DFT results

r²SCAN+D4 predicts that the (010) surface of SrZn2InGa (Imm2) (8.7 Å film) has a work function Φ of 3.68 eV.
DFT-PBEsol gives LaFeIrSi2 (I-4m2) a DOS within ~0.2 eV of EF of 0.553 states/eV per atom, a Voigt–Reuss–Hill shear modulus of 90.63 GPa, a modulus of elasticity (Hill average) of 225.2 GPa, an elastic stiffness coefficient c11 of 272.6 GPa, an elastic stiffness coefficient c12 of 109.5 GPa and an elastic stiffness coefficient c13 of 93.56 GPa.
PET-OMat-S (machine-learned potential) gives the Hf6FeNi(100) surface (I4/mmm) (8.9 Å slab) a surface energy γ of 1.52 J/m2.
DFT (LDA) gives Ba4Sn2Bi5 (P2/m) a DOS within ~0.4 eV of EF of 0.462 states/eV per atom.
DFT-r2SCAN predicts that HfTi3Ni4Ga2Bi2 (C2) has a reciprocal of the direction-averaged inverse hole effective mass of 0.832 m0 and an excess enthalpy over a mechanical mixture of I-42d Hf2Ni2GaBi and I-42d Ti2Ni2GaBi of 6.625 meV atom⁻¹.
DFT-PBEsol predicts that neutral hafnium on the vanadium site in HfZrV4 (F-43m) (24-atom supercell, elemental reference states) has an E_form of 0.66 eV.
optB88-vdW gives the BaLa2Pt(11-20) surface (R-3m) (6.3 Å slab) a work function Φ of 1.74 eV.
DFT-r2SCAN predicts that the RbMoTeO6(11-20) surface (P312) (8.0 Å slab) has a surface energy γ of 0.26 J/m2.
DFT-PBEsol gives the RhCo(101) surface (I4_1/amd) (13.0 Å slab) a magnetic moment of 1.00 Bohr magnetons per atom.
HISS gives YHOSe (P2_1/m) a calculated band gap of 3.46 eV.
DFT-PBEsol predicts that neutral nickel on the copper site in CoNiCuSi (F-43m) (32-atom supercell, elemental reference states) has an E_form of -0.13 eV.
r²SCAN+D3(BJ) gives a two-dimensional structure of In7GaSe5S3 (Pm) (1-layer slab) (remark: doubtful) a valence band maximum below the vacuum level of 6.24 eV.